DFT results

At the GW (G0W0@HSE06) level, ScBiO4 in Cmmm shows a calculated bandgap of 2.42 eV.